Computed values

Task: estimate the r2SCAN meta-GGA result for the (100) surface of tetragonal WCo3 (I4/mmm) (t_film = 7.1 Å) (remark: doubtful).
Answer: work function 4.50 eV

Task: estimate the HISS result for the (110) surface of tetragonal Sc2NiGa (P4/mmm) (t_film = 6.8 Å).
Answer: work function 3.78 eV

Task: estimate the r2SCAN meta-GGA result for the (11-20) surface of rhombohedral Ba2AgCu (R3m) (t_film = 6.9 Å).
Answer: work function 2.60 eV

Q: What does r2SCAN meta-GGA give for the (001) surface of Ti2Pd5 (C2/c) (7.1 Å film)?
A: The work function is 4.10 eV.

Q: What does HLE17 give for the (100) surface of tetragonal Zr2Ti2BiSb (I4mm) (t_film = 7.9 Å)?
A: The work function is 4.31 eV.

Q: What does GGA-PBEsol give for the (010) surface of orthorhombic Ta6W5Mo (Immm) (t_film = 6.8 Å)?
A: The work function is 4.88 eV.

Q: What does HSE06 hybrid DFT give for the (101) surface of Ti4VGe3 (I4/mcm) (6.6 Å film)?
A: The work function is 3.79 eV.

Q: What does SG4 give for the (100) surface of orthorhombic Sr2Pd2Ga (Fdd2) (t_film = 7.6 Å)?
A: The work function is 2.83 eV.

Q: What does HSEsol give for the (100) surface of tetragonal SrRuSi3 (I4mm) (t_film = 4.2 Å)?
A: The work function is 3.77 eV.

Q: What does r2SCAN meta-GGA give for a slab cut parallel to the (100) plane of NbPt3 (thickness ~9 Å, Au replacing the outermost Pt atoms)?
A: The work function is 5.06 eV.

Q: What does HSE06 hybrid DFT give for the (100) surface of tetragonal MoIr8 (I4/mmm) (t_film = 4.1 Å)?
A: The work function is 4.55 eV.

Q: What does r2SCAN meta-GGA give for the (001) surface of tetragonal Zr8Bi (I4/mmm) (t_film = 6.3 Å)?
A: The work function is 3.56 eV.

Q: What does TASK give for the (001) surface of orthorhombic OsGa2 (Fddd) (t_film = 10.9 Å)?
A: The work function is 4.33 eV.

Task: estimate the HSE06 hybrid DFT result for the (110) surface of TaPt8 (I4/mmm) (17.7 Å film).
Answer: work function 5.35 eV

Q: What does HSE12s give for the (110) surface of MnPdGa2 (P4/mmm) (7.9 Å film) (remark: doubtful)?
A: The work function is 4.65 eV.

Task: estimate the HSE06 hybrid DFT result for a neutral Ti-on-Te antisite defect (next to 3 Hf) in a sheet of Hf2TiSe2Te4 (27-atom host supercell) (remark: doubtful).
Answer: work function 4.25 eV

Q: What does GGA-PBEsol give for the (110) surface of orthorhombic Y4CN (Imma) (t_film = 5.0 Å)?
A: The work function is 2.73 eV.

Task: estimate the vdW-DF3-opt1 result for the (101) surface of tetragonal Cu2SiSe4 (I-42m) (t_film = 4.7 Å).
Answer: work function 5.78 eV

Q: What does HSE06 hybrid DFT give for the (10-11) surface of IrRh4 (R-3m) (4.6 Å film)?
A: The work function is 5.20 eV.

Task: estimate the GGA-PBEsol result for the (010) surface of monoclinic Sc6SiTe5 (C2/m) (t_film = 18.3 Å).
Answer: work function 3.42 eV

Q: What does GGA-PBEsol give for the (10-10) surface of hexagonal Ti3Co2Au3 (P-62m) (t_film = 11.8 Å)?
A: The work function is 4.08 eV.

Q: What does AM05 give for a slab cut parallel to the (10-10) plane of Ni6Zn2Ge (thickness ≈ 12 Å, indices referred to the ordered cell)?
A: The work function is 4.59 eV.

Q: What does r2SCAN meta-GGA give for the (110) surface of tetragonal NbWO4 (I4_1md) (t_film = 9.8 Å)?
A: The work function is 5.02 eV.

Task: estimate the GGA-PBEsol result for the (110) surface of cubic TiVRhGa (F-43m) (t_film = 8.6 Å).
Answer: work function 4.51 eV

Task: estimate the r2SCAN meta-GGA result for a slab cut parallel to the (001) plane of Sc4TiSb5 (≈14-Å-thick layer, film plane {100} in the underlying cubic frame).
Answer: work function 4.18 eV

Task: estimate the HSE06 hybrid DFT result for the (10-10) surface of hexagonal Ni6Ge2Si (P-62m) (t_film = 22.2 Å).
Answer: work function 4.86 eV

Q: What does HSE06 hybrid DFT give for the (11-20) surface of hexagonal BaAuSn (P-6m2) (t_film = 12.2 Å)?
A: The work function is 3.57 eV.

Q: What does rMS-RPBEl give for a slab cut parallel to the (100) plane of LaIrAl3 (thickness ~9 Å, In replacing the outermost Al atoms)?
A: The work function is 3.76 eV.

Task: estimate the r2SCAN+SOC result for the (101) surface of Hf4RhCu (P4/mmm) (12.2 Å film).
Answer: work function 3.20 eV

Task: estimate the r2SCAN meta-GGA result for the (11-20) surface of trigonal PdPtGe (P3m1) (t_film = 8.1 Å).
Answer: work function 4.82 eV

Task: estimate the r2SCAN meta-GGA result for a (101) film of NbPd (about 9 Å thick ({111} on the underlying cubic axes), with Ta for the outermost Nb).
Answer: work function 4.82 eV

Q: What does GGA-PBEsol give for the (100) surface of In2GaTe3 (C2/m) (19.2 Å film)?
A: The work function is 4.37 eV.